Compound & Symmetry & System & Theory & Result \\
\hline
ordered Hf$_{0.75}$Zr$_{0.25}$N & C2/m & +1.5% axial strain in the [010] direction & PET-OMat-S (machine-learned potential) & E$_{strained}$ − E$_{unstrained}$ 2.556 meV atom⁻¹; σ (uniaxial, tension positive) 4.574 GPa \\
ordered GeS$_{0.5}$Se$_{0.25}$Te$_{0.25}$ & Pm & biaxial ε$_∥$ = +1%, (001) plane & rev-vdW-DF2 & E$_{strained}$ − E$_{unstrained}$ 1.197 meV atom⁻¹; mean in-plane stress σ$_∥$ (positive = tensile) 0.850 GPa \\
ordered PbSnTe$_{0.5}$S$_{0.5}$Se & P4/mmm & biaxial ε$_∥$ = +1.5%, (100) plane & r2SCAN+rVV10 & E$_{strained}$ − E$_{unstrained}$ 3.725 meV atom⁻¹; mean in-plane stress σ$_∥$ (positive = tensile) 1.329 GPa \\
Al$_2$Sc$_3$Y$_2$N$_7$ & R3m & ε$_{biax}$ = +1% in the (0001) plane, all other strains zero & PBEsol & E$_{strained}$ − E$_{unstrained}$ 3.275 meV atom⁻¹; mean in-plane stress σ$_∥$ (positive = tensile) 4.820 GPa \\